Simulation summary

With r²SCAN+rVV10, we obtain for the (11-20) surface of Zr5CuPb3 (P63/mcm) a WF of 4.20 eV. Calculations on HfMn2Al5 intermetallic (I4/mmm, tetragonal) with r2SCAN yield a max. atomic moment of 2.95 μB, a saturation magnetic polarisation J_s of 0.54 T, an absolute value of the spin polarization at E_F of 28 % and an energy gain of the FM state over the most stable alternative spin configuration of 10 meV per magnetic atom.